DFT results

With HSE06 with spin–orbit coupling, we obtain for free carriers (electrons) in trigonal MgPdTeO6 [P-31c] a maximum PF/τ at 300 K of 20 ×10¹⁰ W/(m K² s), a maximum PF/τ at 600 K of 27 ×10¹⁰ W/(m K² s) and a maximum PF/τ at 900 K of 28 ×10¹⁰ W/(m K² s).